We ran r²SCAN+rVV10 on SnGeCl2F2 (space group Pc) and found that its calculated density is 3.85 g/cm^3, its formation energy with respect to competing phases is 21 meV/atom and its cohesive energy is 3.70 eV per atom.
When MgPtHg8 (space group P4/mmm, tetragonal) (spin-paired calculation) is calculated with r²SCAN, the calculated density is 13.36 g/cm^3, the cohesive energy is 1.08 eV per atom and the density of states at the Fermi energy is 0.332 per eV per atom.
We ran r²SCAN+rVV10 on LiTaOCl4 (space group C2/m, monoclinic) and found that its calculated density is 3.96 g/cm^3, its formation energy with respect to competing phases is 27 meV/atom and its cohesive energy is 4.65 eV per atom.
We ran r²SCAN+rVV10 on SrAu4Zn (space group P-6m2, hexagonal) and found that its calculated density is 12.70 g/cm^3, its formation energy with respect to competing phases is 62 meV/atom, its cohesive energy is 3.59 eV per atom and its density of states at the Fermi energy is 0.36 per eV per atom.
When GeOSe (space group Cmc21, orthorhombic) is calculated with r²SCAN+rVV10, the calculated density is 4.45 g/cm^3, the formation energy with respect to competing phases is 86 meV/atom and the cohesive energy is 4.22 eV per atom.
When SrPdN (space group P42/mmc) is calculated with r²SCAN, the calculated density is 6.15 g/cm^3, the formation energy with respect to competing phases is 62 meV/atom, the cohesive energy is 4.16 eV per atom and the density of states at the Fermi energy is 0.40 per eV per atom.
When Li2Mg3Hg3 (space group P63/mcm, hexagonal) is calculated with r²SCAN+rVV10, the calculated density is 7.33 g/cm^3, the formation energy with respect to competing phases is 23 meV/atom, the cohesive energy is 1.64 eV per atom and the density of states at the Fermi energy is 0.38 per eV per atom.
When PdH (space group Fm-3m, cubic) is calculated with r²SCAN, the calculated density is 10.28 g/cm^3, the formation energy with respect to competing phases is 51 meV/atom and the density of states at the Fermi energy is 0.23 per eV per atom.
When Ti2NbGaB4 (space group P3m1) is calculated with GGA-PBE, the calculated density is 5.75 g/cm^3, the formation energy with respect to competing phases is 21 meV/atom, the cohesive energy is 6.51 eV per atom and the density of states at the Fermi energy is 0.23 per eV per atom.
We ran rev-vdW-DF2 on PtTeSe (space group P3m1) and found that its calculated density is 9.82 g/cm^3, its formation energy with respect to competing phases is 7 meV/atom and its density of states at the Fermi energy is 0.35 per eV per atom.
When CaScO2 (space group R-3m, rhombohedral) is calculated with r²SCAN, the calculated density is 4.01 g/cm^3, the formation energy with respect to competing phases is 90 meV/atom, the cohesive energy is 6.09 eV per atom and the density of states at the Fermi energy is 0.32 per eV per atom.
When GaNbOCl5 (space group P-1, triclinic) is calculated with r²SCAN+D4, the calculated density is 2.70 g/cm^3.
When UFe2B2 (space group I4/mmm, tetragonal) is calculated with r²SCAN, the calculated density is 11.22 g/cm^3, the formation energy with respect to competing phases is 135 meV/atom, the cohesive energy is 5.66 eV per atom and the density of states at the Fermi energy is 0.60 per eV per atom.
We ran r²SCAN on CaNb2S4 (space group Pbcm, orthorhombic) and found that its calculated density is 4.22 g/cm^3, its formation energy with respect to competing phases is 20 meV/atom and its cohesive energy is 5.48 eV per atom.
We ran r²SCAN on Ba2IrH4 (space group I4/mmm, tetragonal) and found that its calculated density is 6.22 g/cm^3, its formation energy with respect to competing phases is -21 meV/atom, its cohesive energy is 3.59 eV per atom and its density of states at the Fermi energy is 0.27 per eV per atom.
When ThAu2As2 (space group P-3m1) is calculated with r²SCAN, the calculated density is 11.31 g/cm^3, the formation energy with respect to competing phases is 72 meV/atom, the cohesive energy is 4.38 eV per atom and the density of states at the Fermi energy is 0.01 per eV per atom.
When 2H-LiNbS2 is calculated with r²SCAN+D4, the calculated density is 4.34 g/cm^3 and the formation energy with respect to competing phases is -66 meV/atom.
When Ca2PtZnGe2 (space group P-6m2) is calculated with r²SCAN+rVV10, the calculated density is 6.23 g/cm^3, the formation energy with respect to competing phases is 56 meV/atom, the cohesive energy is 4.14 eV per atom and the density of states at the Fermi energy is 0.70 per eV per atom.
We ran r²SCAN+rVV10 on HgZn3O4 (space group P21, monoclinic) and found that its calculated density is 7.50 g/cm^3 and its cohesive energy is 3.46 eV per atom.
We ran r²SCAN on TaNbB4 (space group P6/mmm, hexagonal) and found that its calculated density is 9.57 g/cm^3, its formation energy with respect to competing phases is 31 meV/atom, its cohesive energy is 7.25 eV per atom and its density of states at the Fermi energy is 0.32 per eV per atom.
We ran GGA-PBEsol on OsSiS (space group Pmn21, orthorhombic) and found that its calculated density is 9.26 g/cm^3.
When Na2TeO4 (space group P2/c, monoclinic) is calculated with r²SCAN, the calculated density is 3.77 g/cm^3, the formation energy with respect to competing phases is 71 meV/atom and the cohesive energy is 3.74 eV per atom. Experiment gives Na2TeO4 (orthorhombic, Pbcn) a density of 4.28 g/cm³ (measured density).
When Ra2WO5 (space group Pna21, orthorhombic) is calculated with r²SCAN, the calculated density is 9.08 g/cm^3, the formation energy with respect to competing phases is -28 meV/atom and the cohesive energy is 6.00 eV per atom.
When PbPo (space group Fm-3m, cubic) is calculated with r²SCAN+rVV10, the calculated density is 9.54 g/cm^3, the formation energy with respect to competing phases is -143 meV/atom and the cohesive energy is 3.11 eV per atom. Experiment gives it a density of 9.6 g/cm³ (halite).